Computed values

[r2SCAN+rVV10] clean (110) surface of In0.5Ga0.5As, O atom (bonded to H and C; donating an H bond to O) of intact adsorbed acetylacetone (enol), 0.69 nm⁻² coverage (remark: the alloy is an ordered stand-in): d_O-H = 1.01 Å, d_O-C = 1.32 Å, H-bond distance between its own H and the accepting O atom = 1.54 Å, height above the topmost non-hydrogen atom of the adsorbate-free surface = 1.4 Å
[PBE0-D3(BJ)/SMD//B3LYP-D4] WO2(OH)–OWO2OH + H2O (aqueous W–O cleavage, WO3 cluster model), model with 6 extra explicit waters, bond hydrolysis in pure water (remark: this method missed its lab check; the change with temperature is unreliable; the metal has fewer neighbors than in many solids, so may react far more easily than its film; the metal may hold too few waters; ωB97M-V's barriers on metals are below measured ones; forms with a further bridge, which can be much lower, were left out): log10 of the pseudo-first-order Eyring rate constant per bond in s⁻¹ at 80 °C in pure water = 6.0, log10 of the pseudo-first-order Eyring rate constant per bond in s⁻¹ at 160 °C in pure water = 7.1
[rev-vdW-DF2] α-cristobalite SiO2(101) slab bearing 4.9 single silanols (≡Si-OH) per square nanometer of surface, band of the antisymmetric N-C stretch of CH3 bonded to N (mixed with the rock of CH3 bonded to N; the lower in wavenumber of 2 such; one mode per cell) at the reacting site after the step O-H* + HfCp(NMe2)3 → O-Hf(NMe2)3* + CpH, cell area 1.6 nm² (remark: such values missed their lab check in r2SCAN+rVV10; the product may have lower forms): vibrational frequency in the harmonic approximation = 1098 cm⁻¹
[HSE06 hybrid DFT] hexagonal GaN, phosphorus-manganese pair (P_N–Mn_Ga), charge +1, spin 3/2, about Cs symmetry, nucleus: Ga with 4 N at 1.93 to 1.95 Å, 3.29 Å from the atom with the most spin, mean of 2 alike: CQ(⁶⁹Ga) = 6.74 MHz, electric field gradient asymmetry parameter = 0.84, ∫(ρ↑ − ρ↓) dV over the atom's Voronoi cell = 0.011 electrons, spin-up minus spin-down s occupation in the atom's PAW sphere = 0.004 electrons, Np↑ − Np↓ in the atom's PAW sphere = 0.006 electrons, d contribution to the site's PAW-sphere spin magnetisation = 0.002 electrons
[r2SCAN meta-GGA] Ta2Si (I4/mcm, tetragonal), free-standing [110] nanowire (d = 0.48 nm), 10-atom Ta6Si4 repeat unit, axial transport at 300 K (remark: not checked against measurements; magnetic here, unlike the bulk, perhaps spuriously; another spin state competes): ballistic Landauer conductance at μ − EF = -0.2 eV = 2.02 G₀, ballistic Landauer conductance at μ − EF = -0.1 eV = 1.74 G₀, ballistic Landauer conductance at μ − EF = +0.1 eV = 1.74 G₀, ballistic Landauer conductance at μ − EF = +0.2 eV = 1.95 G₀
[r2SCAN+rVV10] freestanding Hf0.5Zr0.5O2 membrane with (011) faces and 8 cation layers, derived from the polar oIII polymorph (Pca2_1), P ∥ c, alternating Hf/Zr planes, 1×2 cell, 3 OH⁻ (+ face) and 3 H⁺ (− face) adsorbed per 75 Å² (remark: not checked against measurements; includes the effect of the field from its faces' net charge; it may have no barrier to the lower form; only metastable): excess stress per surface in the direction of the 5.25 Å cell edge (positive values tensile) = -0.77 N/m, surface excess stress per side of the slab, at right angles to the 5.25 Å cell axis (negative if compressive) = 4.04 N/m, excess shear stress abs(σ12) per slab surface (axis 1 along the 5.25 Å lattice vector) = 0.10 N/m
[ωB97X-D3(BJ)] protolytic elimination of HCl from HfCl4 + HBr to form HfBrCl3 in the gas phase: entropy of reaction at 298 K and 1 bar = 8.6 J/(mol K), reaction zero-point energy change ΔE_ZPE = 0.8 kJ/mol
[r2SCAN molecular dynamics] bare W(110), one impact of a neutral 25 eV Kr atom, incident along the normal, on a line that passes 0.87 Å from W at the top and 0.84 Å from W 2.1 Å below the top, slab at 0 K, depths below the host's highest atom, negative above it (remark: one trajectory, not a mean): distance from the projectile to the nearest atom at 53.3 fs = 2.09 Å, distance from the projectile to the nearest atom at 70.4 fs = 2.20 Å, distance from the projectile to the nearest atom at 101.2 fs = 2.94 Å, distance from the projectile to the nearest atom at 115.5 fs = 3.46 Å, distance from the projectile to the nearest atom at 129.7 fs = 4.00 Å, distance from the projectile to the nearest atom at 158.1 fs = 4.81 Å
[PBEsol on HSE06 geometries] monoclinic ZrO2, tantalum-scandium pair (Ta_Zr–Sc_Zr), charge -1, spin 1/2, about C1 symmetry, nucleus: O with 1 Zr at 2.02 Å, 1 Ta at 2.03 Å and 1 Sc at 2.17 Å, 2.03 Å from the atom with the most spin: ¹⁷O isotropic hyperfine coupling constant = 4.54 MHz, ¹⁷O dipolar hyperfine coupling T (A∥ = a_iso + 2T) = -1.90 MHz, ¹⁷O quadrupole coupling constant = -1.23 MHz, ∫(ρ↑ − ρ↓) dV over the atom's Voronoi cell = 0.029 electrons
[ωB97M-V/SMD//B3LYP-D4] Ga(OH)2(H2O)–PH2 + H2O (aqueous Ga–P cleavage, GaP cluster model), 1 extra explicit H2O, pure water, hydrolysis (remark: this method missed its lab check; in ωB97M-V/SMD it lies below a neighboring minimum, so is no barrier from that side; includes the metal's uptake of water; the metal may hold too few waters): Gibbs free energy of TS2 (Ga–P bond cleavage) relative to the separated reactants at 25 °C = 11.6 kJ/mol
[r2SCAN on HSE06 geometries] 2H-AlN, vacancy-hafnium pair (Va_Al–Hf_Al), charge 0, spin 1, about Cs symmetry, nucleus: Al with 4 N at 1.87 to 1.89 Å, 1.87 Å from the atom with the most spin, mean of 2 alike, the lower in isotropic coupling's size of 2 such: ∫(ρ↑ − ρ↓) dV over the atom's Voronoi cell = -0.002 electrons
[HISS] Si2N2O (Cmc21), Cu on Si's site, net spin 2 μB at charge -1 and 1 μB at charge -2 (remark: such values missed their lab check): lattice relaxation energy in charge state -1, starting from the relaxed structure of charge state -2 = 0.74 eV, Huang–Rhys factor S for relaxation in charge state -1 from the geometry of charge state -2 = 11, ħΩ (charge -1, -1/-2 configuration coordinate) = 56 meV, lattice relaxation energy in charge state -2, starting from the relaxed structure of charge state -1 = 0.77 eV, Huang–Rhys factor S for relaxation in charge state -2 from the geometry of charge state -1 = 11, ħΩ (charge -2, -1/-2 configuration coordinate) = 56 meV
[r2SCAN+rVV10] bare Ge(100), with buckled dimers (p(2×2)), band of the antisymmetric C-H stretch of CH2 bonded to C and N (the higher in wavenumber of 2 such; 2 modes per cell) at the reacting site after the step Hf(NEtMe)4 → Hf(NEtMe)3* + NEtMe*, 1.3 nm² cell (remark: the product may have lower forms): mean harmonic wavenumber weighted by IR intensity = 3011 cm⁻¹, anharmonic frequency (Morse estimate) = 2876 cm⁻¹, harmonic frequency with H replaced by D = 2233 cm⁻¹
[r2SCAN ΔSCF on r2SCAN+rVV10 geometries] bare hexagonal La2O3(0001), C atom (in C4F3; bonded to 2 C, and to La of the surface) of reacted hexafluorobutadiene (split into 3 × F (on La) and C4F3 (on La and O)), coverage 0.83 per nm² (remark: not checked against measurements; other products may be lower): initial-state part of the C 1s shift (relative to C bonded to 2 C and F in gaseous C4F6) = -2.92 eV
[RPBE on r2SCAN geometries] ZrB2 (P6/mmm), In migration by the vacancy mechanism, on Zr's site, paired with a vacancy of Zr, rich limits set by the pure elements or spontaneous vacancies, ignoring other compounds (remark: the same calculation in r2SCAN missed its lab check; may not be converged with the cell's size; diffusion in real samples may be far faster): Zr-rich activation energy for diffusion via equilibrium vacancies = 9.94 eV, B-rich activation energy for diffusion via equilibrium vacancies = 6.95 eV
[PBEsol ΔSCF on r2SCAN+rVV10 geometries] bare cubic TaN(100), distorted, surface Ta atom (bonded to 5 N, and to Cl of the adsorbate; 0.6 Å below the adsorbate-free surface's top heavy atom) beside the adsorbed product of the step MoO2Cl2 → MoO2Cl* + Cl*, coverage 0.65 per nm² (remark: its lab check passed, but had no case like this; the thin slab distorts; the surface is metastable, as it has a lower form; the program warned about the relaxation's electronic state; the slab is probably too thin, so it may be 0.4 eV off; the product may have lower forms): ΔEB(Ta 4f7/2) relative to the substrate line = 0.07 eV
[rev-vdW-DF2] HCl adsorbed on a silicon-terminated Mo3Si(110) slab precovered with 11.8 oxygen atoms per nm², surface cell area 1.35 nm² (remark: the surface itself rearranges; an adsorbed state may be short-lived; the layer has a lower arrangement that the search missed): Cl-H bond length of the adsorbed species = 1.35 Å
[rev-vdW-DF2] reaction AlH2(EtCp)* → AlH(EtCp)* + H* on Al-terminated Ni2Al3(10-11) (remark: this method missed its lab check; an adsorbate's ring lies on the surface, and has nearly left its metal): energy barrier for the surface reaction from the adsorbed initial state = 0.38 eV
[r2SCAN meta-GGA] amorphous In-Ga-Zn oxide (In:Ga:Zn = 1:3:6), 12 O atoms (those within 4 Å of the defect) at an O vacancy holding one H (charge +1; as H on metal; the missing O was bonded to 1 Ga and 3 Zn; nearest metals Ga at 1.8 Å, Zn at 2.0 Å, Zn at 2.3 Å, Zn at 2.8 Å and Ga at 3.4 Å) (remark: not checked against measurements; a learned potential made the glass; without the cell's charged background, about 0.2 eV higher per unit of positive charge): average defect-induced change in the initial-state O 1s binding energy of the same atoms = 0.11 eV
[B3LYP-D4/C-PCM] first transition state in the aqueous cleavage of the Si-O bond of SiF3-OAl(OH)3⁻ (a cluster model of a silicate of Al) by F⁻, 3 further explicit waters, etchant at 1 mol/L, associative path; at this point: Si-F forms (remark: continuum solvation is poor at so high a charge): Si–O_LG distance (LG: leaving group) = 1.559 Å, unsigned wavenumber of the imaginary mode = 68 cm⁻¹, length of the forming Si–F bond = 2.615 Å, angle between the incoming and leaving groups at the reaction center = 82 degrees
[r2SCAN + Landauer transport] zinc substituted on the Cu sublattice at the symmetric (112)[1-10] tilt grain boundary in θ-CuAl2, solute coverage 1.21 atoms/nm² (remark: this method missed its lab check on pure metals' clean boundaries; may include another fault beside the boundary; a lower structure may exist; may not be converged): ΔγGB (specific resistance change from the clean GB) = 0.002 fΩ m², specific resistance (resistance × area) = 0.590 fΩ m², mean electron reflectance = 37.0 %, Landauer–Büttiker conductance per unit area = 0.6268 ×10¹⁵ S/m²
[ωB97M-V//r2SCAN+rVV10] ZnF2(101) surface, reaction Zn(acac)* + F* + Hacac(g) → Zn(acac)2* + HF(g) at a top Zn atom (originally bonded to 5 F), 1.32 nm² surface cell (remark: not checked against measurements; a state may be metastable): ΔE of ligand uptake = -0.29 eV
[TASK] interstitial H atom in the vicinity of the a-Y2O3/a-SiO2 interface, amorphous SiO2 layer, 2.0 Å away from interface 1, bonded to 1 oxygen when the charge is +1 and to 1 silicon when it is -1 (remark: one site in one model; includes a wider rearrangement of the stack; the H stays a proton, with its electrons on the stack's own atoms; not converged with the cell's size; the same calculation in HSE06 missed its lab check): U_eff (q = 0) = -3.62 eV
[LAK ΔSCF on r2SCAN geometries] MIM capacitor with TiN(001) electrodes, amorphous HfO2 and amorphous SiO2 dielectrics and 1.7 added O per nm², Ti atom (bonded to 5 N at 2.07 to 2.12 Å and 1 O at 2.08 Å; bonded to the added O; 2.2 Å into the electrode from the electrode's outer plane against the amorphous HfO2) at O on N's site (in the electrode's outer plane against the amorphous HfO2) in a stack (remark: atoms' shifts narrowly missed their lab check; one small model of the interface; the stack has a lower, rebuilt form): Ti 2p3/2 XPS peak position in binding energy (EF = 0, calibrated to one measured peak) = 454.98 eV, Ti 2p binding energy shift with respect to the average peak position within the electrode without the defect = -0.02 eV